{"formula": "Ag2Cu2TiTe4", "sg": "I-42m", "case": "-1.5% biaxial strain in the (001) plane", "xc": "r2SCAN meta-GGA", "lowest optical phonon at the zone centre (negative if imaginary) [cm⁻¹]": 43.86}
{"formula": "zinc-blende CdTe", "sg": "F-43m", "case": "+1.6% uniaxial strain along [110]", "xc": "PBEsol+D3", "lowest optical phonon at the zone centre (negative if imaginary) [cm⁻¹]": 156.4}
{"formula": "ordered GaP0.4As0.6", "sg": "#119", "case": "lattice fixed to that of In5P2As3", "xc": "MACE-MPA-0 (machine-learned potential)", "lowest optical phonon at the zone centre (negative if imaginary) [cm⁻¹]": 56.50}
{"formula": "H2P2ZrO6", "sg": "#164", "xc": "DFT-LDA", "lowest optical phonon at the zone centre (negative if imaginary) [cm⁻¹]": -45.35}
{"formula": "ScZn5", "sg": "F-43m", "xc": "r2SCAN meta-GGA", "lowest optical phonon at the zone centre (negative if imaginary) [cm⁻¹]": 74.82}
{"formula": "In2La4CaSrN2", "sg": "#139", "case": "uniaxially strained by +1.2% along [110]", "xc": "CHGNet 0.3.0 (machine-learned potential)", "lowest optical phonon at the zone centre (negative if imaginary) [cm⁻¹]": -301.3}
{"formula": "CGe2Si5", "sg": "I-42m", "case": "+1.5% shear strain between [110] and [001]", "xc": "GFN1-xTB (tight binding)", "lowest optical phonon at the zone centre (negative if imaginary) [cm⁻¹]": 134.9}
{"formula": "Al2Mo3V3C4", "sg": "#164", "xc": "DFT (PBEsol)", "lowest optical phonon at the zone centre (negative if imaginary) [cm⁻¹]": 69.05}
{"formula": "AuNi2Sn", "sg": "P4/mmm", "xc": "PET-OMat-S (machine-learned potential)", "lowest optical phonon at the zone centre (negative if imaginary) [cm⁻¹]": 64.18}
{"formula": "SrBi2O4", "sg": "C2/m", "case": "+1.5% biaxial strain in the (100) plane", "xc": "rVV10", "lowest optical phonon at the zone centre (negative if imaginary) [cm⁻¹]": 37.01}
{"formula": "Na2POF5", "sg": "#44", "xc": "r2SCAN meta-GGA", "lowest optical phonon at the zone centre (negative if imaginary) [cm⁻¹]": -80.56, "mean electronic relative permittivity": 1.757, "long-wavelength refractive index (mean over directions)": 1.325}
{"formula": "BaSi6N8O", "sg": "#44", "case": "-1.2% biaxial strain parallel to (001)", "xc": "DFT (PBEsol)", "lowest optical phonon at the zone centre (negative if imaginary) [cm⁻¹]": 67.23, "mean electronic relative permittivity": 4.294, "long-wavelength refractive index (mean over directions)": 2.072}
{"formula": "Si3Se4", "sg": "#12", "xc": "DFT (PBEsol)", "lowest optical phonon at the zone centre (negative if imaginary) [cm⁻¹]": 88.72}
{"formula": "MoWTa2P4", "sg": "#187", "xc": "DFT (PBEsol)", "lowest optical phonon at the zone centre (negative if imaginary) [cm⁻¹]": 103.0, "resistivity from phonons at 300 K (in the basal plane) [μΩ cm]": 17.24, "resistivity from phonons at 300 K (along c) [μΩ cm]": 12.09, "electron-phonon coupling constant λ": 0.301, "electrons' mean free path at 300 K [nm]": 8.710}
{"formula": "ThSi2-type yttrium disilicide", "case": "biaxially strained by +3% in the (110) plane, cell otherwise fixed", "xc": "DFT (PBEsol)", "lowest optical phonon at the zone centre (negative if imaginary) [cm⁻¹]": 86.57}
{"formula": "VCu2AgSe4", "sg": "#111", "xc": "BLYP", "lowest optical phonon at the zone centre (negative if imaginary) [cm⁻¹]": 47.01}
{"formula": "Rb2CsKAg4S4", "sg": "C2/m", "case": "-1% biaxial strain in the (100) plane", "xc": "r2SCAN meta-GGA", "lowest optical phonon at the zone centre (negative if imaginary) [cm⁻¹]": 45.82}
{"formula": "Al4Co", "sg": "#166", "xc": "HSE06 hybrid DFT", "lowest optical phonon at the zone centre (negative if imaginary) [cm⁻¹]": 96.20}
{"formula": "GeSbTe3", "sg": "#148", "xc": "SevenNet-l3i5+D3(BJ) (machine-learned potential)", "lowest optical phonon at the zone centre (negative if imaginary) [cm⁻¹]": 38.76}
{"formula": "CaAgSeI", "sg": "R-3m", "xc": "rVV10", "lowest optical phonon at the zone centre (negative if imaginary) [cm⁻¹]": 29.40}
{"formula": "Ga3Rh6Zr2Hf", "sg": "#71", "case": "at a pressure of 2.5 GPa", "xc": "DFT (PBEsol)", "lowest optical phonon at the zone centre (negative if imaginary) [cm⁻¹]": 101.8}
{"formula": "FeSi2", "sg": "Fm-3m", "case": "+3.6% biaxial strain in the (001) plane, other dimensions held", "xc": "DFT-LDA", "remark": "doubtful: differences from other cells or methods may come from unequal k-meshes, smearings or other settings", "lowest optical phonon at the zone centre (negative if imaginary) [cm⁻¹]": 266.2}
{"formula": "ordered MgS0.25Te0.75", "sg": "#8", "case": "+2% biaxial strain parallel to (001)", "xc": "DFT (PBEsol)", "lowest optical phonon at the zone centre (negative if imaginary) [cm⁻¹]": 40.33, "mean electronic relative permittivity": 5.417, "long-wavelength refractive index (mean over directions)": 2.328}
{"formula": "RuMoW2", "sg": "#225", "case": "lattice fixed to that of Nb2MoRu", "xc": "DFT (PBEsol)", "lowest optical phonon at the zone centre (negative if imaginary) [cm⁻¹]": -72.77}
{"formula": "HgCd4STe4", "sg": "R3m", "case": "+0.8% biaxial strain in the (0001) plane", "xc": "r2SCAN meta-GGA", "lowest optical phonon at the zone centre (negative if imaginary) [cm⁻¹]": 17.81}
{"formula": "Sn2Pb2SSe3", "sg": "#25", "case": "uniaxially strained by -1.5% along [010]", "xc": "r2SCAN meta-GGA", "lowest optical phonon at the zone centre (negative if imaginary) [cm⁻¹]": -101.8}
{"formula": "Al2CuAuSe4", "sg": "#82", "xc": "SevenNet-l3i5 (machine-learned potential)", "lowest optical phonon at the zone centre (negative if imaginary) [cm⁻¹]": 19.77}
{"formula": "vacancy-ordered double perovskite Rb2SeBr6", "xc": "DFT (PBEsol)", "lowest optical phonon at the zone centre (negative if imaginary) [cm⁻¹]": 16.65}
{"formula": "CuPt2W", "sg": "#47", "xc": "PET-MAD-S 1.6 (machine-learned potential)", "lowest optical phonon at the zone centre (negative if imaginary) [cm⁻¹]": 90.93}
{"formula": "GaSc2YN4", "sg": "#65", "xc": "DFT (PBEsol)", "lowest optical phonon at the zone centre (negative if imaginary) [cm⁻¹]": 60.91}
{"formula": "NiMo2Si2", "sg": "#127", "xc": "PET-OMat-S (machine-learned potential)", "lowest optical phonon at the zone centre (negative if imaginary) [cm⁻¹]": 118.9}
{"formula": "AuK2Br2Cl2", "sg": "#65", "case": "-1% biaxial strain parallel to (001)", "xc": "HSE06 hybrid DFT", "lowest optical phonon at the zone centre (negative if imaginary) [cm⁻¹]": 43.77}